DFT results

melt-quenched amorphous InGaZnO4 (quench rate 3 K/ps), Ga atom (bonded to 4 O; 3.33 Å from the defect) at an O vacancy holding one H (charge +1; as H on metal; the missing O was bonded to 2 In and 1 Ga; nearest metals Ga at 1.9 Å, In at 2.0 Å, In at 2.4 Å, Ga at 3.3 Å and Zn at 3.4 Å) / HSE06 on r2SCAN geometries (remark: such values missed their lab check; a learned potential made the glass) / ⁷¹Ga C_Q: -16.1 MHz
amorphous Ga2O3, Ga atom (bonded to 6 O at 1.91 to 2.10 Å), defect-free, quenched sample 1 / LAK on r2SCAN geometries (remark: such values missed their lab check; a learned potential made the glass) / ⁷¹Ga C_Q: 7.4 MHz
a-InGaZnO (In:Ga:Zn = 2:1:1), Ga atom (bonded to 5 O at 1.84 to 2.21 Å), defect-free, melt-quenched sample 3 / LAK on r2SCAN geometries (remark: such values missed their lab check; a learned potential made the glass) / ⁷¹Ga C_Q: -18.9 MHz
amorphous In-Ga oxide (In:Ga = 1:5), Ga atom (bonded to 4 O; 3.65 Å from the defect) at an O vacancy holding one H (charge -1; as H on metal; the missing O was bonded to 3 Ga; nearest metals Ga at 2.1 Å, Ga at 2.2 Å, Ga at 2.3 Å, Ga at 3.1 Å and Ga at 3.7 Å) / LAK on r2SCAN geometries (remark: such values missed their lab check; a learned potential made the glass; metals trap two of the electrons, and in HSE06 such forms are almost never as stable as charge +1; includes a lasting rearrangement of the glass) / ⁷¹Ga C_Q: -16.8 MHz
a-InGaZnO (In:Ga:Zn = 1:3:2), Ga atom (bonded to 4 O; 3.21 Å from the defect) at interstitial H (charge -1; as H on metal; nearest metals Zn at 1.8 Å, In at 1.9 Å, Ga at 2.7 Å, In at 3.2 Å and Ga at 3.2 Å) / LAK on r2SCAN geometries (remark: such values missed their lab check; a learned potential made the glass; usually not the lowest form at this charge) / ⁷¹Ga C_Q: -16.2 MHz
amorphous Ga-Zn-O with Ga:Zn = 5:1, Ga atom (bonded to 5 O; 3.42 Å from the defect) at an O vacancy holding one H (charge -1; as H on metal; the missing O was bonded to 3 Ga; nearest metals Ga at 1.5 Å, Ga at 1.7 Å, Ga at 2.1 Å, Ga at 3.2 Å and Ga at 3.4 Å) / LAK on r2SCAN geometries (remark: such values missed their lab check; a learned potential made the glass; metals trap two of the electrons, and in HSE06 such forms are almost never as stable as charge +1) / ⁷¹Ga C_Q: 12.2 MHz
amorphous In-Ga-Zn oxide (In:Ga:Zn = 1:4:1), Ga atom (bonded to 6 O at 1.87 to 2.28 Å), defect-free, quenched sample 2 / r2SCAN with semicore states (remark: such values missed their lab check; a learned potential made the glass; the sign means little, as η is near 1) / ⁷¹Ga C_Q: 15.4 MHz
amorphous In-Ga-O with In:Ga = 1:1, Ga atom (bonded to 4 O; 3.72 Å from the defect) at an O vacancy (charge 0; the missing O was bonded to 1 In and 2 Ga; nearest metals Ga at 1.6 Å, In at 2.2 Å, Ga at 3.1 Å, Ga at 3.7 Å and In at 3.8 Å) / r2SCAN (remark: such values missed their lab check; a learned potential made the glass) / ⁷¹Ga C_Q: -22.4 MHz / ηQ: 0.57